Computed values

PBEsol run on Ta2Pd4Hg3 [C2/m, monoclinic] finished: mean distance between the mercury site and the 12 closest atoms = 2.892 angstrom
r²SCAN run on PdHgCu3 [C2/c, monoclinic] finished: mean distance between the mercury site and the 12 closest atoms = 2.721 angstrom